Computed values

[r²SCAN + transition-state theory with r²SCAN vibrations] Rh₂Si in Pnma, no. 62, Rh excess of 0.2 at.% (remark: this method missed its lab check on diffusion in compounds; a lower path may exist): Arrhenius activation energy at 300 °C of the net-transport (not tracer) diffusivity of Si (along c) = 3.29 eV, log10 of the net-transport (not tracer) diffusivity of Si in cm²/s at 100 °C (along c) = -47.1, log10 of the net-transport (not tracer) diffusivity of Si in cm²/s at 300 °C (along c) = -31.7, log10 of the net-transport (not tracer) diffusivity of Si in cm²/s at 400 °C (along c) = -27.4, prefactor of the net-transport (not tracer) diffusivity of Si (along c) = 0.001 cm²/s, activation volume of the net-transport (not tracer) diffusivity of Si (along c) = 0.96 atomic volumes
[r²SCAN + Landauer transport] C54 TiSi2(001) / 7.7 Cl atoms per nm² / bcc Mo(110) junction, order: bottom to top, matched surface cells: 4:11, maximum strain: 2%, rotation of close-packed rows from the preceding crystal's: 13°, axis convention: a < b < c (remark: this method missed its lab check on sharp joins of pure metals; an idealized interface; a lower structure may exist): specific resistance = 3.42 fΩ m², mean electron reflection probability (incident from the lower TiSi2) = 60.8 %, mean electron reflection probability (incident from the upper Mo) = 81.9 %, Landauer conductance per area = 0.2087 ×10¹⁵ S/m²
[DFT-r2SCAN] amorphous InGaZnO4, O atom (of a hydroxyl; neighbours Ga at 1.89 Å (which has 4 O), Zn at 2.01 Å (5 O); H at 0.971 Å; 0.97 Å from the defect) at interstitial H (charge +1; as a hydroxyl; nearest metals Zn at 2.2 Å, Ga at 2.4 Å, In at 2.7 Å, Ga at 2.8 Å and In at 2.9 Å) (remark: not checked against measurements; a learned potential made the glass; without the cell's charged background, about 0.2 eV higher per unit of positive charge; with the core hole its sign may differ): initial-state O 1s binding-energy shift (relative to its element's mean in the defect-free film) = 0.68 eV, initial-state O 1s binding-energy shift (relative to the same atom without the defect) = 1.21 eV
[PBEsol + Kubo-Greenwood] Al₃V in I4/mmm, no. 139, disorder due to antisite defects, tetragonal D0_22, chemical long-range order 0.00 (ordered: 1, random: 0), frozen lattice, mean over directions (remark: not checked against measurements; run without spin, though such a defect may be magnetic; a cell changed shape, which a film might not allow): residual resistivity = 136 μΩ cm
[HSE06 + transition-state theory with r²SCAN prefactors] an O vacancy in amorphous In-Ga-Zn oxide (In:Ga:Zn = 2:1:3), 162-atom sample no. 6 (remark: a learned potential made the glass; not checked against measurements): log10 of the defect's diffusivity in cm²/s (charge +2, at 100 °C) = -18.9, log10 of the defect's diffusivity in cm²/s (charge +2, at 200 °C) = -15.2, log10 of the defect's diffusivity in cm²/s (charge +2, at 300 °C) = -12.8, log10 of the defect's diffusivity in cm²/s (charge +2, at 400 °C) = -11.1
[rev-vdW-DF2] W(CH₃)Cl₄/W(110): shortest bond from adsorbate W to surface W = 2.62 Å, shortest bond from adsorbate Cl to surface W = 2.46 Å, W-C bond length within the adsorbate = 2.21 Å, C-H bond length within the adsorbate = 1.10 Å, longest W-Cl bond length within the adsorbate = 2.64 Å
[DFT-HSE06] La₂Ir₃Ge₅ in Ibam, no. 72, r2SCAN-relaxed structure, c < a < b: product ρλ of resistivity and mean free path (constant mean free path, along a) = 37.7 ×10⁻¹⁶ Ω m², product ρλ of resistivity and mean free path (constant mean free path, along b) = 31.9 ×10⁻¹⁶ Ω m², product ρλ of resistivity and mean free path (constant mean free path, along c) = 31.6 ×10⁻¹⁶ Ω m², product ρλ of resistivity and mean free path (constant mean free path, from the conductivity's mean over directions) = 33.5 ×10⁻¹⁶ Ω m²
[ωB97M(2)//PBE0-D3(BJ)] gas-phase reaction MoCl4(PMe3)2 + NH3 → MoCl3(NH2)(PMe3)2 + HCl (remark: not checked against measurements): reaction enthalpy at 298 K = 41.5 kJ/mol
[transition-state theory on ωB97M-V//r²SCAN+rVV10] clean wurtzite ZnO(101̄0) surface, ligand transfer O* + COF2 → O-COF* + F*, which hands F to a top Zn atom (originally bonded to 3 O), cell area 1.34 nm² (remark: not checked against measurements): log10 of the rate constant of crossing the barrier in s⁻¹ (from the adsorbed state, 150 °C) = 10.4, log10 of the rate constant of crossing the barrier in s⁻¹ (from the adsorbed state, 250 °C) = 10.8, log10 of the rate constant of crossing the barrier in s⁻¹ (from the adsorbed state, 350 °C) = 11.1
[LC-ωPBE-D3(BJ)/SMD//B3LYP-D4 with no outer waters] aqueous conversion of [TeCl2(OH)2(H2O)] (distorted square pyramidal, singlet) to [TeCl2(OH)2] (seesaw, singlet), H₂O(l) used to balance the equation (remark: not checked against measurements): standard Gibbs energy change at 25 °C = -7.9 kJ/mol
[DD-RSH-CAM] 2H-MoTe₂ in P6₃/mmc, no. 194, Ru at the Mo position (remark: less sure for a partly filled d or f shell; a lower state may be missing): transition level above valence band (0/-1) = 0.80 eV, transition level below conduction band (0/-1) = 0.34 eV
[r²SCAN+rVV10] unsupported (101) nanosheet comprising 8 cationic layers of orthorhombic Pca21-HfO₂, polarized along c, with F⁻ adsorbates on the positive surface and fluorine substituted for oxygen on the negative, each at a coverage of 1 per 36 Å² (remark: not checked against measurements): effective coordination number in cation layer 1 (counted from the polarization's positive face) = 5.2, effective coordination number in cation layer 2 (counted from the polarization's positive face) = 6.7, effective coordination number in cation layer 3 (counted from the polarization's positive face) = 6.8, effective coordination number in cation layer 4 (counted from the polarization's positive face) = 6.7, effective coordination number in cation layer 5 (counted from the polarization's positive face) = 6.7, effective coordination number in cation layer 6 (counted from the polarization's positive face) = 6.8
[DFT-HSE06] rhombohedral MoS₂, Co at the Mo position (remark: this method missed its lab check): highest stable charge = 0.00 e, lowest stable charge = -2 e
[ωB97M-V//PBE0-D3(BJ)] gas-phase reaction Sn(iPr)Cl3 → SnHCl3 + propene (remark: not checked against measurements): activation enthalpy at 298 K (one step) = 315.2 kJ/mol, Gibbs energy of activation at 298 K and 1 bar (one step) = 316 kJ/mol, Gibbs energy of activation at 500 K and 1 bar (one step) = 316 kJ/mol, Gibbs energy of activation at 700 K and 1 bar (one step) = 316 kJ/mol
[DFT-r2SCAN] Mo3Al in Pm-3n, interstitial H: relaxation volume (216-site supercell) = 2.8 Å³, distance from the defect atom to the nearest Mo atom = 1.82 Å, Bader charge of the H defect atom = -0.68 e
[LAK on r²SCAN geometries] amorphous In-Zn oxide (In:Zn = 1:5), Zn atom (bonded to 4 O at 1.96 to 2.09 Å), defect-free, quenched sample 2 (remark: such values missed their lab check; a learned potential made the glass): quadrupole coupling C_Q of ⁶⁷Zn = 19.7 MHz